| compound | system | theory | remark | nearest-neighbor distance of Zr [Å] |
|---|---|---|---|---|
| interstitial Zr in amorphous Si$_3$N$_4$ | charge state +2, averaged over the lowest-energy site in each cell | r2SCAN | this method missed its lab check; a learned potential made the glass; the guest binds to a flaw of the glass in some cells | 2.10 |